First-principles data

[DFT (r2SCAN)] ordered CdS0.5Se0.5 (P-1, triclinic), neutral sulfur vacancy (site 1 of 2), 36-site supercell, all Δμ = 0 relative to the elemental phases (remark: doubtful): defect formation energy = 2.55 eV
[rVV10] Ga5N2P2Sb (Cm), neutral Ga vacancy (site 3 of 5), 30-atom cell, from the pure elements (remark: doubtful: it includes the strain energy of another functional's geometry): defect formation energy = 1.64 eV